DFT results

compound; symmetry; case; theory; static frequency of the lowest Γ-point optical phonon at 300 K from SCPH with a machine-learned potential [cm⁻¹]
Li3UO3N; Fmmm; temperature: 300; PET-OMat, anharmonic (SCPH), static frequency at 300 K, on a structure that the potential relaxed and DFT didn't; 40